DFT (LDA) run on polar orthorhombic (Pca21) Hf0.5Zr0.5O2 with Ca on 6.25% of the cation sites and compensating vacancies on 3.12% of the O sites, (111) film at -2% biaxial strain, one quasi-random Hf15Zr15Ca2O62 cell, uniform polarization reversal with oxygen crossing the cation planes, through Pbcm (remark: not checked against measurements) finished: energy barrier to polarisation reversal, ΔEb = 129.3 meV per formula unit, ΔE between final and initial polarization states, E_final − E_initial, with dopants kept on their original sites = 2.5 meV per formula unit, ferroelectric polarization Ps along c, half of the total reversal 2P_s = 64.3 μC/cm²
ωB97M-V/SMD//B3LYP-D4 run on the aqueous cleavage of the In-O bond of In(OH)2(H2O)-OGa(OH)2(H2O) (a cluster model of an oxide of In, Ga, Zn or Sn, such as IGZO or ITO) by HF with H3O⁺, 3 further explicit waters, etchant at 1 mol/L, its parts already together, a path on which the metal first binds the new group (remark: this method missed its lab check; the metal has fewer neighbors than in many solids, so may react far more easily than its film; the metal may hold too few waters; ωB97M-V's barriers on metals are below measured ones; forms with a further bridge, which can be much lower, were left out) finished: largest free energy barrier at 25 °C measured from the reactants or any preceding minimum = 45.3 kJ mol⁻¹, log10 of the pseudo-first-order Eyring rate constant per bond in s⁻¹ at 25 °C and 1 mol/L preassociated etchant = 4.9
DFT-PBEsol run on Mo (molybdenum) (Im-3m), Rh_Mo at a ⟨100⟩-type edge dislocation, dislocation with b = ⟨100⟩ lying along ⟨011⟩ in the (011) slip plane, defect–image distance 8.9 Å along the line finished: Rh nearest-neighbour distance at the dislocation core = 2.55 Å, Löwdin charge on Rh at the dislocation core = 0.16 e, lowest-energy site to core center distance = 1.7 Å, excess Voronoi volume of its most stable site in the clean dislocation core = -6.2 %
harmonic transition-state theory on RPBE//rev-vdW-DF2 run on reaction Al(CH3)3* → Al(CH3)2* + CH3* on Al-terminated γ-TiAl(110) precovered with 17.5 F per nm², 1.37 nm² of surface per periodic cell (remark: the surface itself rearranges; the layer rearranges into a lower form than its reference; the layer has a lower arrangement that the search missed; the barrier may be too high, as the path starts above the reactants' lowest state; the search may have missed a lower arrangement of the layer; may include a further rebuilding of the surface) finished: log10 of the backward rate constant in site⁻¹ s⁻¹ at 300 °C and unit coverages = -7.2
r2SCAN+rVV10//rev-vdW-DF2 run on reaction Rh(CH2CHCHCH2)(Cp)* → Rh(CH2CHCHCH)(Cp)* + H* on Rh(111) precovered with 10.2 O per nm², 1.57 nm² of surface per periodic cell (remark: the same calculation in rev-vdW-DF2 missed its lab check on clean surfaces' barriers; an adsorbate's ring lies on the surface, and has nearly left its metal; the slab's lower magnetic state isn't used) finished: transition-state energy relative to the adsorbed reactant = 1.95 eV
DFT (r2SCAN) run on amorphous InGaZnO4 of low density (5.53 g/cm³), Ga atom (bonded to 4 O; 3.00 Å from the defect) at an O vacancy with one H 2.7 Å away (charge -1; as H on metal; the missing O was bonded to 2 In and 1 Zn; the metals nearest to the vacant site are Zn at 1.7 Å, In at 1.7 Å, In at 2.3 Å, Zn at 3.2 Å and In at 3.3 Å) (remark: such values missed their lab check; a learned potential made the glass; metals trap two of the electrons, and in HSE06 such forms are almost never as stable as charge +1) finished: ⁷¹Ga C_Q = 21.1 MHz, EFG asymmetry parameter η = 0.52
DFT (r2SCAN) run on Al,Gd-codoped polar orthorhombic (Pca2_1) Hf0.5Zr0.5O2 with Al on 3.12% and Gd on 3.12% of the cation sites and compensating vacancies on 1.56% of the O sites, zero stress, single Hf15Zr15AlGdO63 SQS, single domain, axis 1 ∥ long axis, axis 3 ∥ P (fluorite reference) (remark: not checked against measurements) finished: elastic stiffness constant C44 = 81 GPa, elastic stiffness constant C55 = 71 GPa, elastic stiffness constant C66 = 111 GPa
hybrid DFT (HSE06) run on m-hafnium oxide, Nb_{Hf}, defect charge 0, electron spin 1/2, point symmetry ~C1 finished: total spin population on the Hf atoms = 0.03 electrons, total spin population on the Nb atoms = 0.78 electrons, total spin population on the O atoms = 0.19 electrons